Within r2SCAN+SOC, Ga_In (11-fold site) in intermetallic Au7In6Sn2 [R3] (1 in 12) (remark: doubtful: it includes the strain energy of another functional's geometry) is found to have a substitutional energy of -0.04 eV.
Within PBEsol, the (110) surface of CoCu3Al [I4mm] (7.5 Å film) is found to have a mean NN distance of 2.426 Å, a slab thickness d between the centres of the outermost atoms of 6.183 Å and a minimum distance between any two atoms of 2.369 Å.
Within PBEsol, Au_Zn (site 3 of 5) in ordered BeZnS1.6Te0.4 [Cm] (1 in 10) is found to have a computed maximum gap around the Fermi energy of 1.007 eV and a computed occupied-unoccupied gap of 0.000 eV.
Within MS-B86bl, PdGeSe4 [P2/m] (remark: doubtful: it includes the strain energy of another functional's geometry) is found to have a formation energy from the elements of -0.16 eV per atom.
Sb_S (next to 1 Cu and 3 Ti) in Cu2Ti3CrS8 (copper titanium chromium sulfide) [R-3m] (1 in 16) was studied in LDA (remark: not the ground state; doubtful), where its degree of spin polarisation around EF equals 5.50 % and its cell spin magnetic moment equals 5.759 μ_B.
A neutral Mg vacancy (next to 7 Cu, 1 Ir and 6 Mg) in Mg3IrCu2 [P-3m1] (48-atom cell) was studied in r2SCAN, where its largest displacement magnitude among host-lattice atoms equals 1.214 Å.
The (100) surface of Y2Au2Bi [P4/mbm] (7.9 Å film) was studied in HSE12 (remark: doubtful: it includes the strain energy of another functional's geometry), where its specific surface energy equals 1.07 J/m2.
A slab model of the (100) surface of V2WSi2 (vanadium tungsten silicide) (about 10 Å thick (on the ordered crystal's own axes), with Nb for the outermost V) was studied in PBEsol, where its average DOS within approximately ±0.2 eV of the Fermi level equals 0.707 states/eV per atom.